hexagonal HfTaN$_2$ (space group P-6m2, hexagonal) was studied in PBE, where its electronic density of states near the Fermi level (within about 0.2 eV) equals 0.316 states/eV per atom and its ⟨v$_F$⟩ equals 5.035 10⁵ m/s.